{"formula": "Ni2MgAs", "sg": "Cmcm", "case": "(010) surface plane, 9.6 Å film", "xc": "GGA-PBEsol", "surface energy [J/m²]": 1.22}